1. ordered AgCNTe<sub>0.5</sub>S<sub>0.5</sub> in Pmn2<sub>1</sub>: hybrid DFT (HSE06) (remark: doubtful: it includes the strain energy of another functional's geometry) energy of mixing ΔE<sub>mix</sub> (reference states: AgCNS and AgCNTe, both in space group Pnnm) 12.71 meV per atom
2. ordered AgCNTe<sub>0.75</sub>S<sub>0.25</sub> in Pm: TPSS (remark: doubtful: it includes the strain energy of another functional's geometry) energy of mixing ΔE<sub>mix</sub> (reference states: AgCNS and AgCNTe, both in space group Pnnm) 5.290 meV per atom